Computed values

Calculations on a Zr atom (in C12H33N4Zr; bonded to 4 N, and to O of the surface) of reacted Zr(NEtMe)4 (turned into C12H33N4Zr (with H from the slab, on O)) on (0001) surface of β-Si$_3$N$_4$ with OH and NH coverages of 6.0 and 6.0 nm⁻² (adsorbate coverage of 0.67 per nm²) with PBEsol ΔSCF on r2SCAN+rVV10 geometries (remark: its lab check passed, but had no case like this; the surface is metastable, as it has a lower form; its calibration, in a metal, may not carry over; other products may be lower; less sure for a transition metal in a compound) yield a Zr 3d5/2 BE (vs. E$_{vac}$ of the adsorbate-free surface, one-point calibration to experiment) of 185.36 eV. Calculations on a Zr atom (bonded to 4 N, and to N of the surface) of intact adsorbed Zr(NEtMe)4 on distorted cubic TaN(100) without adsorbates (adsorbate coverage of 0.65 per nm²) with r2SCAN ΔSCF on r2SCAN+rVV10 geometries (remark: its lab check passed, but had no case like this; the thin slab distorts; the surface is metastable, as it has a lower form; the slab is probably too thin, so it may be 0.4 eV off; its calibration, in a metal, may not carry over; less sure for a transition metal in a compound) yield a Zr 3d5/2 core-level binding energy (CLBE, Fermi-level reference, aligned to one measured peak) of 180.53 eV. Calculations on a surface Zr atom (bonded to 6 O, and to I of the adsorbate; 1.6 Å below the adsorbate-free surface's top heavy atom) beside intact adsorbed EtI on hydroxylated m-ZrO$_2$(-111) at a bridging OH coverage of 4.5 nm⁻² (adsorbate coverage of 0.75 per nm²) with r2SCAN ΔSCF on r2SCAN+rVV10 geometries (remark: its lab check passed, but had no case like this; its calibration, in a metal, may not carry over; less sure for a transition metal in a compound) yield a Zr 3d5/2 BE (vs. E$_{vac}$ of the adsorbate-free surface, one-point calibration to experiment) of 185.85 eV. With RPBE ΔSCF on r2SCAN+rVV10 geometries, we obtain for a Zr atom (bonded to 4 N, and to 2 Ru of the surface) of intact adsorbed Zr(NEtMe)4 on pristine Ru(0001) (adsorbate coverage of 0.63 per nm²) (remark: its lab check passed, but had no case like this; its calibration, in a metal, may not carry over; less sure for a transition metal in a compound) a Zr 3d5/2 core-level binding energy (CLBE, Fermi-level reference, aligned to one measured peak) of 179.87 eV.